DFT results

We ran DFT (r2SCAN) on hexagonal CaMg3Cu2 [No. 191] and found that its interband contribution to ε2 at 3 eV is 5.2 and its interband contribution to ε2 at 5 eV is 3.0. We ran DFT (r2SCAN) on CaIn [Pm-3m] and found that its interband contribution to ε2 at 0.5 eV is 1.6, its interband contribution to ε2 at 0.75 eV is 8.9, its interband contribution to ε2 at 1 eV is 12, its interband contribution to ε2 at 1.25 eV is 16, its interband contribution to ε2 at 1.5 eV is 20 and its interband contribution to ε2 at 2 eV is 10. We ran DFT (r2SCAN) on tetragonal Zr2AgGe2 [No. 127] and found that its interband contribution to ε2 at 0.5 eV is 42, its interband contribution to ε2 at 0.75 eV is 31, its interband contribution to ε2 at 1 eV is 25, its interband contribution to ε2 at 1.25 eV is 21, its interband contribution to ε2 at 1.5 eV is 18 and its interband contribution to ε2 at 2 eV is 18. We ran DFT (r2SCAN) on rhombohedral Ru (elemental ruthenium) [No. 166] and found that its interband contribution to ε2 at 3 eV is 31 and its interband contribution to ε2 at 5 eV is 7.1. When KNi2In9 [P6/mmm] is calculated with DFT (r2SCAN), the interband contribution to ε2 at 0.5 eV is 44, the interband contribution to ε2 at 0.75 eV is 49, the interband contribution to ε2 at 1 eV is 48, the interband contribution to ε2 at 1.25 eV is 56, the interband contribution to ε2 at 1.5 eV is 52 and the interband contribution to ε2 at 2 eV is 26. We ran DFT (r2SCAN) on monoclinic Y3Mg2Zn2 [No. 12] and found that its interband contribution to ε2 at 3 eV is 12 and its interband contribution to ε2 at 5 eV is 5.2. We ran DFT (r2SCAN) on La2Ru2Cu [Immm] and found that its interband contribution to ε2 at 0.5 eV is 42, its interband contribution to ε2 at 0.75 eV is 36, its interband contribution to ε2 at 1 eV is 31, its interband contribution to ε2 at 1.25 eV is 26, its interband contribution to ε2 at 1.5 eV is 25 and its interband contribution to ε2 at 2 eV is 25. When LaMg4Pd2 [P42/mnm] is calculated with DFT (r2SCAN), the interband contribution to ε2 at 0.5 eV is 99, the interband contribution to ε2 at 0.75 eV is 49, the interband contribution to ε2 at 1 eV is 40, the interband contribution to ε2 at 1.25 eV is 31, the interband contribution to ε2 at 1.5 eV is 20 and the interband contribution to ε2 at 2 eV is 15. We ran r²SCAN+rVV10 on hexagonal La2PdSb2 [No. 186] and found that its interband contribution to ε2 at 0.5 eV is 0.06, its interband contribution to ε2 at 0.75 eV is 1.0, its interband contribution to ε2 at 1 eV is 7.9, its interband contribution to ε2 at 1.25 eV is 24, its interband contribution to ε2 at 1.5 eV is 21 and its interband contribution to ε2 at 2 eV is 12. When cubic Cu4AuSb [No. 216] is calculated with DFT (r2SCAN), the interband contribution to ε2 at 3 eV is 13 and the interband contribution to ε2 at 5 eV is 7.1. We ran DFT (r2SCAN) on trigonal HfNiAuAl [No. 164] and found that its interband contribution to ε2 at 0.5 eV is 27, its interband contribution to ε2 at 0.75 eV is 22, its interband contribution to ε2 at 1 eV is 31, its interband contribution to ε2 at 1.25 eV is 22, its interband contribution to ε2 at 1.5 eV is 18 and its interband contribution to ε2 at 2 eV is 16. We ran DFT (r2SCAN) on hexagonal Ti6Sn2As [No. 189] and found that its interband contribution to ε2 at 3 eV is 15 and its interband contribution to ε2 at 5 eV is 13. We ran DFT (r2SCAN) on ZrCuGaGe [P4/nmm] and found that its interband contribution to ε2 at 3 eV is 16 and its interband contribution to ε2 at 5 eV is 9.9. We ran DFT (r2SCAN) on rock-salt SnP [Fm-3m] and found that its interband contribution to ε2 at 3 eV is 21 and its interband contribution to ε2 at 5 eV is 4.6. We ran DFT (r2SCAN) on CaNiGeSi2 [I4mm] and found that its interband contribution to ε2 at 0.5 eV is 77, its interband contribution to ε2 at 0.75 eV is 46, its interband contribution to ε2 at 1 eV is 37, its interband contribution to ε2 at 1.25 eV is 25, its interband contribution to ε2 at 1.5 eV is 17 and its interband contribution to ε2 at 2 eV is 19. When tetragonal ZnIn2Bi [No. 123] is calculated with r²SCAN+rVV10, the interband contribution to ε2 at 0.5 eV is 58, the interband contribution to ε2 at 0.75 eV is 89, the interband contribution to ε2 at 1 eV is 102, the interband contribution to ε2 at 1.25 eV is 77, the interband contribution to ε2 at 1.5 eV is 45 and the interband contribution to ε2 at 2 eV is 21. When tetragonal BaPtIn6 [No. 123] is calculated with DFT (r2SCAN), the interband contribution to ε2 at 0.5 eV is 59, the interband contribution to ε2 at 0.75 eV is 47, the interband contribution to ε2 at 1 eV is 29, the interband contribution to ε2 at 1.25 eV is 21, the interband contribution to ε2 at 1.5 eV is 18 and the interband contribution to ε2 at 2 eV is 23. When hexagonal MnFeSi [No. 189] is calculated with DFT (r2SCAN), the interband contribution to ε2 at 3 eV is 13 and the interband contribution to ε2 at 5 eV is 8.2. When tetragonal LaMgSn [No. 129] is calculated with DFT (r2SCAN), the interband contribution to ε2 at 0.5 eV is 17, the interband contribution to ε2 at 0.75 eV is 15, the interband contribution to ε2 at 1 eV is 19, the interband contribution to ε2 at 1.25 eV is 16, the interband contribution to ε2 at 1.5 eV is 14 and the interband contribution to ε2 at 2 eV is 22. We ran DFT (r2SCAN) on tetragonal ScTiAu4Al2 [No. 123] and found that its interband contribution to ε2 at 0.5 eV is 40, its interband contribution to ε2 at 0.75 eV is 35, its interband contribution to ε2 at 1 eV is 33, its interband contribution to ε2 at 1.25 eV is 26, its interband contribution to ε2 at 1.5 eV is 20 and its interband contribution to ε2 at 2 eV is 17. We ran DFT (r2SCAN) on tetragonal La2CoZnN [No. 123] and found that its interband contribution to ε2 at 3 eV is 7.9 and its interband contribution to ε2 at 5 eV is 6.1. When tetragonal La8Al [No. 139] is calculated with DFT (r2SCAN), the interband contribution to ε2 at 3 eV is 8.0 and the interband contribution to ε2 at 5 eV is 4.3. When tetragonal CaLa2InO [No. 123] is calculated with r²SCAN+rVV10, the interband contribution to ε2 at 0.5 eV is 4.7, the interband contribution to ε2 at 0.75 eV is 23, the interband contribution to ε2 at 1 eV is 35, the interband contribution to ε2 at 1.25 eV is 30, the interband contribution to ε2 at 1.5 eV is 20 and the interband contribution to ε2 at 2 eV is 17. We ran DFT (r2SCAN) on tetragonal CrAl3 [No. 139] and found that its interband contribution to ε2 at 3 eV is 23 and its interband contribution to ε2 at 5 eV is 12. We ran DFT (r2SCAN) on NiAsP [P21/c] and found that its interband contribution to ε2 at 0.5 eV is 19, its interband contribution to ε2 at 0.75 eV is 12, its interband contribution to ε2 at 1 eV is 14, its interband contribution to ε2 at 1.25 eV is 24, its interband contribution to ε2 at 1.5 eV is 24 and its interband contribution to ε2 at 2 eV is 31. When SrAg2Ga2 [I4/mmm] is calculated with DFT (r2SCAN), the interband contribution to ε2 at 3 eV is 5.8 and the interband contribution to ε2 at 5 eV is 5.8. We ran DFT (r2SCAN) on hexagonal Y3Mg3RhIrCu [No. 174] and found that its interband contribution to ε2 at 3 eV is 11 and its interband contribution to ε2 at 5 eV is 4.5. We ran DFT (r2SCAN) on PtCuAl [Fdd2] and found that its interband contribution to ε2 at 0.5 eV is 19, its interband contribution to ε2 at 0.75 eV is 27, its interband contribution to ε2 at 1 eV is 32, its interband contribution to ε2 at 1.25 eV is 34, its interband contribution to ε2 at 1.5 eV is 31 and its interband contribution to ε2 at 2 eV is 19. When MgPt3Si [Cm] is calculated with DFT (r2SCAN), the interband contribution to ε2 at 3 eV is 11 and the interband contribution to ε2 at 5 eV is 6.5. We ran DFT (r2SCAN) on Hf3TiIn2C2 [P3m1] and found that its interband contribution to ε2 at 0.5 eV is 20, its interband contribution to ε2 at 0.75 eV is 23, its interband contribution to ε2 at 1 eV is 27, its interband contribution to ε2 at 1.25 eV is 18, its interband contribution to ε2 at 1.5 eV is 19 and its interband contribution to ε2 at 2 eV is 17. We ran DFT (r2SCAN) on monoclinic La2RhZn [No. 10] and found that its interband contribution to ε2 at 3 eV is 12 and its interband contribution to ε2 at 5 eV is 7.9. We ran r²SCAN+rVV10 on monoclinic La6RhSe3S2 [No. 12] and found that its interband contribution to ε2 at 3 eV is 7.1 and its interband contribution to ε2 at 5 eV is 7.3.